Relaxed structures from a DFT study of an ordered alloy with Bi on 1 of 8 N sites in AlN (P63mc); wurtzite structure, neutral Al8N7Bi cell of symmetry P3m1, in shear on (10-10) along [-12-10]

They can include metastable forms, forms that only their symmetry keeps from distorting, and reference structures, such as a clean host or a free molecule. Many lattices were held, and may come from another functional.

The crystal with its guest (Al8N7Bi), relaxed in r2SCAN with the lattice free:
{"group": "P3m1", "cell": {"a": 6.55, "c": 5.258}, "sites": [["Al", "1a", 0, 0, 0.486], ["Al", "1b", "1/3", "2/3", 0.1443], ["Al", "3d", 0.3349, 0.1674, 0.9857], ["Al", "3d", 0.5275, 0.055, 0.4749], ["Bi", "1b", "1/3", "2/3", 0.668], ["N", "1a", 0, 0, 0.1058], ["N", "3d", 0.3338, 0.1669, 0.6118], ["N", "3d", 0.5114, 0.0228, 0.121]]}

The crystal with its guest (8 Al, 1 Bi and 7 N atoms), relaxed in r2SCAN with its shear strain held at 1.4% and its other strains free:
16
Lattice="0.0063 5.2583 0 -3.1949 -0.0003 5.6737 3.3537 -0.0003 5.6737" pbc="T T T"
Al -0.234 2.757 2.04
N -0.081 4.621 1.951
Al 0.041 0.076 3.775
N 0.053 2.042 3.774
Al -1.58 2.761 4.416
N -1.578 4.622 4.599
Al 1.699 2.703 4.729
N 1.698 4.702 4.729
Al 1.731 0.075 6.628
Bi -1.515 1.745 6.619
N 1.744 2.041 6.622
Al -1.536 4.499 6.619
N 0.222 4.623 7.635
Al 0.385 2.765 7.728
Al 0.136 0.074 9.455
N 0.137 2.04 9.461

The crystal with its guest (8 Al, 1 Bi and 7 N atoms), relaxed in r2SCAN with its shear strain held at 3.5% and its other strains free:
16
Lattice="0.0151 5.2567 0 -3.0733 -0.0021 5.679 3.4703 -0.0021 5.679" pbc="T T T"
N -0.035 4.618 1.947
Al -0.18 2.75 2.032
Al 0.115 0.076 3.774
N 0.136 2.041 3.766
Al -1.494 2.759 4.42
N -1.489 4.619 4.604
Al 1.789 2.7 4.736
N 1.788 4.699 4.736
Al 1.871 0.073 6.636
Bi -1.331 1.744 6.618
N 1.902 2.038 6.629
Al -1.385 4.497 6.623
Al 0.557 2.766 7.746
N 0.386 4.62 7.651
Al 0.328 0.069 9.468
N 0.339 2.035 9.478

The crystal with its guest (8 Al, 1 Bi and 7 N atoms), relaxed in r2SCAN with its shear strain held at 7% and its other strains free:
16
Lattice="0.0305 5.2505 0 -2.8661 -0.0072 5.6975 3.6602 -0.0072 5.6975" pbc="T T T"
N 0.045 4.608 1.947
Al -0.085 2.733 2.022
Al 0.237 0.073 3.779
N 0.273 2.035 3.752
Al -1.349 2.753 4.431
N -1.338 4.611 4.619
Al 1.936 2.694 4.761
N 1.936 4.688 4.762
Bi -1.018 1.74 6.617
Al -1.129 4.49 6.636
Al 2.102 0.066 6.663
N 2.165 2.029 6.655
N 0.66 4.61 7.697
Al 0.842 2.763 7.792
Al 0.649 0.057 9.507
N 0.672 2.022 9.519

The crystal with its guest (8 Al, 1 Bi and 7 N atoms), relaxed in r2SCAN with its shear strain held at 10.5% and its other strains free:
16
Lattice="0.044 5.2393 0 -2.6531 -0.014 5.7291 3.8443 -0.014 5.7291" pbc="T T T"
Al 0.012 2.711 2.015
N 0.129 4.592 1.953
N 0.403 2.022 3.737
Al 0.358 0.068 3.789
Al -1.205 2.743 4.449
N -1.188 4.597 4.645
Al 2.074 2.683 4.807
N 2.078 4.671 4.807
Bi -0.698 1.738 6.615
Al 2.333 0.057 6.709
N 2.427 2.014 6.704
Al -0.867 4.481 6.657
N 0.933 4.595 7.765
Al 1.125 2.754 7.861
Al 0.967 0.043 9.568
N 0.999 2.004 9.583

The crystal with its guest (8 Al, 1 Bi and 7 N atoms), relaxed in r2SCAN with its shear strain held at 17.5% and its other strains free:
16
Lattice="0.0657 5.2059 0 -2.2171 -0.0146 5.8226 4.2024 -0.0146 5.8226" pbc="T T T"
Al 0.216 2.669 2.004
N 0.317 4.556 1.959
N 0.613 1.98 3.685
Al 0.596 0.057 3.796
Al -0.929 2.719 4.494
N -0.881 4.569 4.714
N 2.359 4.634 4.942
Al 2.332 2.667 4.986
Bi -0.024 1.779 6.591
Al -0.329 4.495 6.697
Al 2.811 0.051 6.856
N 2.955 1.99 6.879
N 1.483 4.573 7.957
Al 1.676 2.739 8.069
Al 1.594 0.035 9.751
N 1.619 1.985 9.782

The crystal with its guest (8 Al, 1 Bi and 7 N atoms), relaxed in r2SCAN with its shear strain held at 12.25% and its other strains free:
16
Lattice="0.0498 5.2324 0 -2.5439 -0.0174 5.7494 3.9336 -0.0174 5.7494" pbc="T T T"
Al 0.063 2.699 2.013
N 0.174 4.583 1.956
N 0.463 2.013 3.727
Al 0.419 0.064 3.794
Al -1.133 2.737 4.46
N -1.112 4.59 4.66
Al 2.138 2.676 4.841
N 2.147 4.66 4.836
Bi -0.532 1.741 6.61
Al 2.45 0.052 6.74
N 2.559 2.005 6.74
Al -0.734 4.479 6.668
N 1.069 4.586 7.808
Al 1.264 2.748 7.905
Al 1.124 0.036 9.608
N 1.158 1.995 9.624

The crystal with its guest (8 Al, 1 Bi and 7 N atoms), relaxed in r2SCAN with its shear strain held at 15.5% and its other strains free:
16
Lattice="0.0596 5.2161 0 -2.3401 -0.0185 5.7943 4.0985 -0.0185 5.7943" pbc="T T T"
Al 0.161 2.678 2.006
N 0.262 4.565 1.96
N 0.559 1.991 3.701
Al 0.529 0.058 3.798
Al -1.007 2.725 4.48
N -0.97 4.576 4.694
Al 2.249 2.667 4.927
N 2.275 4.642 4.901
Bi -0.213 1.76 6.597
Al -0.481 4.484 6.688
Al 2.671 0.048 6.81
N 2.806 1.992 6.824
N 1.324 4.574 7.899
Al 1.523 2.74 8.006
Al 1.414 0.032 9.695
N 1.443 1.984 9.721

The crystal with its guest (8 Al, 1 Bi and 7 N atoms), relaxed in r2SCAN with its shear strain held at 14% and its other strains free:
16
Lattice="0.0543 5.2236 0 -2.4333 -0.0203 5.7735 4.0215 -0.0203 5.7735" pbc="T T T"
Al 0.116 2.686 2.01
N 0.22 4.573 1.96
N 0.519 2.002 3.715
Al 0.479 0.06 3.799
Al -1.065 2.73 4.471
N -1.036 4.581 4.678
Al 2.195 2.668 4.883
N 2.214 4.648 4.87
Bi -0.362 1.747 6.603
Al -0.597 4.478 6.683
Al 2.568 0.047 6.777
N 2.691 1.995 6.784
N 1.204 4.577 7.857
Al 1.403 2.741 7.958
Al 1.281 0.03 9.655
N 1.312 1.985 9.674

The crystal with its guest (8 Al, 1 Bi and 7 N atoms), relaxed in r2SCAN with its shear strain held at 21% and its other strains free:
16
Lattice="0.0688 5.0829 0 -2.8575 0.0467 5.8158 5.2399 0.0467 5.8158" pbc="T T T"
N 0.097 4.453 1.795
Al 0.004 2.58 1.938
Al -0.287 0.098 3.46
N -0.066 1.849 3.56
Al -1.284 2.583 4.633
N -1.335 4.466 4.739
N 3.711 4.521 5.03
Al 3.837 2.743 5.097
Al -1.24 4.709 6.572
Al 3.562 0.08 6.753
N 3.672 1.999 6.791
Bi -0.215 2.013 7.148
Al 2.333 2.734 7.984
N 2.473 4.543 8.035
Al 2.112 0.102 9.731
N 2.235 2.019 9.788

The crystal with its guest (8 Al, 1 Bi and 7 N atoms), relaxed in r2SCAN with its shear strain held at 24.5% and its other strains free:
16
Lattice="0.0731 5.0852 0 -2.5152 0.0306 6.0003 5.2946 0.0306 6.0003" pbc="T T T"
N 0.211 4.44 1.814
Al 0.149 2.56 1.948
Al -0.104 0.088 3.489
N 0.135 1.84 3.578
Al -1.03 2.588 4.697
N -1.069 4.464 4.84
N 3.729 4.509 5.32
Al 3.856 2.73 5.389
Al -0.866 4.688 6.669
Al 3.685 0.061 7.05
Bi 0.202 1.989 7.093
N 3.815 1.979 7.085
Al 2.536 2.715 8.352
N 2.68 4.525 8.406
Al 2.389 0.078 10.117
N 2.502 1.998 10.156

The crystal with its guest (Al8N7Bi), relaxed in PBEsol with the lattice free:
{"group": "P3m1", "cell": {"a": 6.551, "c": 5.275}, "sites": [["Al", "1a", 0, 0, 0.1491], ["Al", "1b", "1/3", "2/3", 0.4852], ["Al", "3d", 0.3885, 0.1943, 0.4742], ["Al", "3d", 0.5004, 0.0009, 0.9847], ["Bi", "1a", 0, 0, 0.6727], ["N", "1b", "1/3", "2/3", 0.1054], ["N", "3d", 0.0007, 0.5004, 0.6117], ["N", "3d", 0.3555, 0.1777, 0.12]]}

The crystal with its guest (8 Al, 1 Bi and 7 N atoms), relaxed in PBEsol with its shear strain held at 1.4% and its other strains free:
16
Lattice="0.0074 5.2749 0 -3.1951 -0.0004 5.6742 3.354 -0.0004 5.6742" pbc="T T T"
N -0.078 4.641 1.95
Al -0.234 2.769 2.04
Al 0.045 0.081 3.777
N 0.06 2.049 3.777
Al -1.58 2.773 4.415
N -1.578 4.642 4.603
Al 1.698 2.715 4.729
N 1.699 4.719 4.729
Al 1.731 0.08 6.625
Bi -1.513 1.726 6.619
N 1.745 2.048 6.616
Al -1.535 4.488 6.619
N 0.219 4.643 7.634
Al 0.388 2.777 7.73
Al 0.132 0.079 9.458
N 0.132 2.047 9.466

The crystal with its guest (8 Al, 1 Bi and 7 N atoms), relaxed in PBEsol with its shear strain held at 3.5% and its other strains free:
16
Lattice="0.019 5.2735 0 -3.0732 -0.0029 5.6793 3.4703 -0.0029 5.6793" pbc="T T T"
N -0.03 4.637 1.946
Al -0.176 2.761 2.031
Al 0.118 0.081 3.777
N 0.144 2.048 3.768
Al -1.494 2.771 4.418
N -1.487 4.639 4.607
Al 1.787 2.712 4.736
N 1.79 4.715 4.737
Al 1.87 0.077 6.632
Bi -1.323 1.724 6.617
N 1.905 2.044 6.623
Al -1.379 4.485 6.623
Al 0.562 2.778 7.749
N 0.384 4.639 7.65
Al 0.325 0.073 9.471
N 0.334 2.04 9.483

The crystal with its guest (8 Al, 1 Bi and 7 N atoms), relaxed in PBEsol with its shear strain held at 7% and its other strains free:
16
Lattice="0.0381 5.2672 0 -2.8641 -0.011 5.6998 3.6583 -0.011 5.6998" pbc="T T T"
N 0.053 4.626 1.947
Al -0.078 2.742 2.019
Al 0.241 0.076 3.784
N 0.282 2.041 3.753
Al -1.347 2.764 4.43
N -1.333 4.629 4.625
Al 1.93 2.702 4.765
N 1.938 4.702 4.766
Bi -1.002 1.717 6.614
Al -1.116 4.476 6.638
Al 2.1 0.066 6.661
N 2.171 2.031 6.652
N 0.66 4.625 7.699
Al 0.85 2.772 7.8
Al 0.644 0.057 9.513
N 0.668 2.021 9.529

The crystal with its guest (8 Al, 1 Bi and 7 N atoms), relaxed in PBEsol with its shear strain held at 10.5% and its other strains free:
16
Lattice="0.0537 5.2562 0 -2.6484 -0.0213 5.7324 3.8398 -0.0213 5.7324" pbc="T T T"
Al 0.024 2.719 2.012
N 0.141 4.609 1.953
N 0.413 2.026 3.738
Al 0.363 0.067 3.794
Al -1.203 2.752 4.448
N -1.179 4.613 4.651
Al 2.061 2.687 4.816
N 2.079 4.682 4.812
Bi -0.675 1.712 6.607
Al 2.331 0.053 6.709
N 2.433 2.012 6.704
Al -0.846 4.465 6.659
N 0.932 4.605 7.768
Al 1.133 2.758 7.873
Al 0.962 0.037 9.577
N 0.993 1.997 9.596

The crystal with its guest (8 Al, 1 Bi and 7 N atoms), relaxed in PBEsol with its shear strain held at 14% and its other strains free:
16
Lattice="0.0638 5.2405 0 -2.4273 -0.0293 5.7756 4.0157 -0.0293 5.7756" pbc="T T T"
Al 0.127 2.696 2.008
N 0.234 4.59 1.959
N 0.53 2.005 3.717
Al 0.487 0.057 3.803
Al -1.065 2.739 4.469
N -1.027 4.596 4.684
Al 2.176 2.668 4.891
N 2.212 4.657 4.875
Bi -0.34 1.719 6.593
Al -0.567 4.46 6.683
Al 2.567 0.04 6.773
N 2.694 1.991 6.783
N 1.202 4.585 7.856
Al 1.409 2.741 7.969
Al 1.276 0.02 9.661
N 1.304 1.975 9.685

The crystal with its guest (8 Al, 1 Bi and 7 N atoms), relaxed in PBEsol with its shear strain held at 17.5% and its other strains free:
16
Lattice="0.0694 5.2234 0 -2.207 -0.0334 5.8217 4.1925 -0.0334 5.8217" pbc="T T T"
Al 0.221 2.677 2.008
N 0.327 4.572 1.963
N 0.638 1.986 3.697
Al 0.61 0.048 3.807
Al -0.931 2.722 4.496
N -0.874 4.577 4.719
N 2.345 4.637 4.94
Al 2.297 2.656 4.973
Bi -0.016 1.735 6.58
Al -0.291 4.461 6.706
Al 2.809 0.031 6.843
N 2.952 1.975 6.87
N 1.471 4.567 7.947
Al 1.678 2.725 8.07
Al 1.594 0.01 9.749
N 1.611 1.958 9.78

The crystal with its guest (8 Al, 1 Bi and 7 N atoms), relaxed in PBEsol with its shear strain held at 20.12% and its other strains free:
16
Lattice="0.093 5.2107 0 -2.0599 -0.0108 5.8524 4.3427 -0.0108 5.8524" pbc="T T T"
Al 0.285 2.671 1.998
N 0.4 4.565 1.955
N 0.696 1.97 3.667
Al 0.695 0.056 3.793
Al -0.818 2.718 4.513
N -0.746 4.577 4.741
N 2.49 4.645 4.994
Al 2.471 2.684 5.07
Bi 0.221 1.776 6.586
Al -0.112 4.492 6.689
Al 2.992 0.059 6.894
N 3.152 2.003 6.918
N 1.701 4.593 8.017
Al 1.884 2.753 8.142
Al 1.836 0.045 9.81
N 1.862 1.988 9.852

The crystal with its guest (8 Al, 1 Bi and 7 N atoms), relaxed in PBEsol with its shear strain held at 19.25% and its other strains free:
16
Lattice="0.0812 5.2153 0 -2.1055 -0.0236 5.8418 4.2896 -0.0236 5.8418" pbc="T T T"
Al 0.263 2.672 2.004
N 0.374 4.567 1.96
N 0.681 1.976 3.681
Al 0.667 0.052 3.8
Al -0.857 2.718 4.509
N -0.791 4.575 4.734
Al 2.399 2.668 5.026
N 2.434 4.637 4.973
Bi 0.14 1.756 6.582
Al -0.166 4.475 6.702
Al 2.932 0.043 6.875
N 3.084 1.985 6.903
N 1.618 4.576 7.99
Al 1.815 2.735 8.116
Al 1.755 0.024 9.788
N 1.776 1.969 9.826

The crystal with its guest (Al8N7Bi), relaxed in RPBE with the lattice free:
{"group": "P3m1", "cell": {"a": 6.636, "c": 5.336}, "sites": [["Al", "1a", 0, 0, 0.4849], ["Al", "1c", "2/3", "1/3", 0.1482], ["Al", "3d", 0.0553, 0.5277, 0.4742], ["Al", "3d", 0.1674, 0.3348, 0.9851], ["Bi", "1c", "2/3", "1/3", 0.6706], ["N", "1a", 0, 0, 0.1054], ["N", "3d", 0.0226, 0.5113, 0.1204], ["N", "3d", 0.1666, 0.3333, 0.6119]]}

The crystal with its guest (8 Al, 1 Bi and 7 N atoms), relaxed in RPBE with its shear strain held at 1.4% and its other strains free:
16
Lattice="0.0065 5.3359 0 -3.2367 -0.0005 5.7479 3.3976 -0.0005 5.7479" pbc="T T T"
N -0.082 4.692 1.976
Al -0.238 2.801 2.068
Al 0.042 0.08 3.825
N 0.057 2.071 3.825
Al -1.601 2.805 4.472
N -1.599 4.693 4.66
Al 1.721 2.748 4.791
N 1.721 4.773 4.791
Al 1.753 0.079 6.714
Bi -1.534 1.757 6.705
N 1.767 2.07 6.706
Al -1.557 4.545 6.705
N 0.223 4.694 7.734
Al 0.392 2.809 7.83
Al 0.137 0.078 9.578
N 0.137 2.07 9.586

The crystal with its guest (8 Al, 1 Bi and 7 N atoms), relaxed in RPBE with its shear strain held at 3.5% and its other strains free:
16
Lattice="0.0168 5.3344 0 -3.1134 -0.0024 5.7534 3.5157 -0.0024 5.7534" pbc="T T T"
N -0.034 4.689 1.973
Al -0.182 2.793 2.059
Al 0.116 0.08 3.825
N 0.141 2.07 3.816
Al -1.513 2.803 4.475
N -1.507 4.69 4.665
Al 1.813 2.746 4.798
N 1.814 4.77 4.798
Al 1.893 0.077 6.722
Bi -1.345 1.755 6.705
N 1.928 2.068 6.713
Al -1.404 4.543 6.709
Al 0.568 2.811 7.849
N 0.39 4.691 7.751
Al 0.331 0.073 9.592
N 0.341 2.064 9.604

The crystal with its guest (8 Al, 1 Bi and 7 N atoms), relaxed in RPBE with its shear strain held at 7% and its other strains free:
16
Lattice="0.0349 5.3284 0 -2.9035 -0.0083 5.7726 3.708 -0.0083 5.7726" pbc="T T T"
Al -0.084 2.775 2.048
N 0.049 4.678 1.973
Al 0.24 0.077 3.831
N 0.281 2.063 3.802
Al -1.364 2.797 4.486
N -1.353 4.681 4.681
Al 1.963 2.739 4.825
N 1.966 4.759 4.825
Al 2.126 0.069 6.75
Bi -1.024 1.751 6.703
N 2.196 2.057 6.741
Al -1.144 4.536 6.723
N 0.67 4.68 7.798
Al 0.859 2.808 7.897
Al 0.655 0.06 9.632
N 0.68 2.05 9.647

The crystal with its guest (8 Al, 1 Bi and 7 N atoms), relaxed in RPBE with its shear strain held at 10.5% and its other strains free:
16
Lattice="0.0509 5.3172 0 -2.688 -0.0171 5.8053 3.8948 -0.0171 5.8053" pbc="T T T"
Al 0.017 2.751 2.041
N 0.136 4.66 1.979
Al 0.361 0.07 3.842
N 0.412 2.048 3.786
Al -1.217 2.786 4.504
N -1.198 4.666 4.707
Al 2.105 2.728 4.874
N 2.113 4.739 4.871
Bi -0.695 1.748 6.699
Al -0.879 4.526 6.743
Al 2.358 0.058 6.798
N 2.463 2.039 6.793
N 0.949 4.662 7.869
Al 1.148 2.797 7.969
Al 0.977 0.043 9.696
N 1.012 2.029 9.714

The crystal with its guest (8 Al, 1 Bi and 7 N atoms), relaxed in RPBE with its shear strain held at 14% and its other strains free:
16
Lattice="0.0635 5.3019 0 -2.4675 -0.0238 5.8496 4.0765 -0.0238 5.8496" pbc="T T T"
Al 0.122 2.726 2.035
N 0.231 4.64 1.984
Al 0.482 0.061 3.85
N 0.527 2.026 3.763
Al -1.076 2.772 4.526
N -1.044 4.649 4.739
N 2.255 4.716 4.935
Al 2.232 2.714 4.952
Bi -0.353 1.756 6.688
Al -0.606 4.524 6.765
Al 2.596 0.048 6.866
N 2.731 2.02 6.875
N 1.228 4.644 7.961
Al 1.431 2.784 8.067
Al 1.295 0.028 9.782
N 1.329 2.01 9.806

The crystal with its guest (8 Al, 1 Bi and 7 N atoms), relaxed in RPBE with its shear strain held at 12.25% and its other strains free:
16
Lattice="0.0584 5.3103 0 -2.578 -0.0207 5.8263 3.986 -0.0207 5.8263" pbc="T T T"
Al 0.07 2.739 2.038
N 0.184 4.651 1.982
Al 0.422 0.066 3.847
N 0.472 2.038 3.775
Al -1.145 2.779 4.515
N -1.12 4.658 4.722
Al 2.171 2.72 4.91
N 2.185 4.728 4.901
Bi -0.525 1.75 6.694
Al 2.476 0.053 6.83
N 2.597 2.03 6.83
Al -0.743 4.525 6.754
N 1.089 4.654 7.913
Al 1.29 2.791 8.015
Al 1.136 0.035 9.737
N 1.173 2.02 9.757

The crystal with its guest (8 Al, 1 Bi and 7 N atoms), relaxed in RPBE with its shear strain held at 15.75% and its other strains free:
16
Lattice="0.0725 5.293 0 -2.3587 -0.0207 5.8752 4.1689 -0.0207 5.8752" pbc="T T T"
Al 0.175 2.715 2.031
N 0.281 4.631 1.985
N 0.576 2.015 3.747
Al 0.541 0.06 3.852
Al -1.005 2.767 4.537
N -0.964 4.643 4.758
Al 2.306 2.713 5.005
N 2.331 4.71 4.97
Bi -0.178 1.772 6.682
Al -0.472 4.533 6.773
Al 2.718 0.049 6.907
N 2.867 2.018 6.922
N 1.373 4.644 8.014
Al 1.573 2.786 8.125
Al 1.453 0.032 9.833
N 1.487 2.01 9.861

The crystal with its guest (8 Al, 1 Bi and 7 N atoms), relaxed in RPBE with its shear strain held at 14.87% and its other strains free:
16
Lattice="0.0693 5.2971 0 -2.4132 -0.022 5.8624 4.1223 -0.022 5.8624" pbc="T T T"
Al 0.149 2.72 2.033
N 0.257 4.635 1.985
N 0.552 2.02 3.755
Al 0.511 0.061 3.851
Al -1.04 2.77 4.532
N -1.003 4.646 4.749
Al 2.269 2.714 4.978
N 2.294 4.713 4.952
Bi -0.265 1.764 6.686
Al -0.538 4.528 6.769
Al 2.656 0.049 6.886
N 2.799 2.019 6.898
N 1.301 4.644 7.988
Al 1.503 2.785 8.096
Al 1.374 0.031 9.807
N 1.408 2.011 9.834

The crystal with its guest (8 Al, 1 Bi and 7 N atoms), relaxed in RPBE with its shear strain held at 17.5% and its other strains free:
16
Lattice="-0.0556 5.1572 0 -3.3853 -0.0274 5.5038 5.3966 -0.0274 5.5038" pbc="T T T"
N -0.148 4.515 1.786
Al -0.309 2.626 1.864
Al -0.585 0.109 3.408
N -0.394 1.887 3.521
Al -1.774 2.594 4.473
Al 3.871 2.649 4.544
N -1.824 4.492 4.606
N 3.824 4.461 4.559
N 3.611 1.902 6.278
Al 3.563 5.114 6.255
Al -1.888 4.785 6.449
Bi -0.743 2.053 7.229
Al 2.158 2.613 7.366
N 2.303 4.442 7.431
Al 1.869 5.096 9.113
N 2.001 1.879 9.178

The crystal with its guest (8 Al, 1 Bi and 7 N atoms), relaxed in RPBE with its shear strain held at 21% and its other strains free:
16
Lattice="-0.0686 5.1543 0 -3.159 -0.0327 5.6249 5.5726 -0.0327 5.6249" pbc="T T T"
N -0.09 4.513 1.78
Al -0.216 2.622 1.884
Al -0.459 0.103 3.422
N -0.268 1.879 3.538
Al -1.599 2.581 4.552
Al 4.035 2.648 4.738
N -1.663 4.482 4.665
N 3.934 4.45 4.725
Al 3.762 5.101 6.437
N 3.838 1.89 6.462
Al -1.635 4.793 6.508
Bi -0.468 2.062 7.294
Al 2.419 2.604 7.589
N 2.548 4.43 7.657
Al 2.172 5.081 9.348
N 2.311 1.865 9.4

The crystal with its guest (8 Al, 1 Bi and 7 N atoms), relaxed in RPBE with its shear strain held at 24.5% and its other strains free:
16
Lattice="-0.0009 5.157 0 -2.6963 0.0006 6.0201 5.5121 0.0006 6.0201" pbc="T T T"
N 0.1 4.503 1.824
Al 0.065 2.597 1.975
Al -0.254 0.087 3.499
N 0.009 1.855 3.617
Al -1.175 2.595 4.76
N -1.264 4.501 4.88
N 3.869 4.521 5.284
Al 4.059 2.732 5.367
Al -1.11 4.775 6.73
Al 3.851 0.006 7.03
N 3.93 1.953 7.07
Bi 0.032 2.048 7.252
Al 2.64 2.69 8.349
N 2.751 4.526 8.397
Al 2.466 0.006 10.128
N 2.55 1.951 10.163
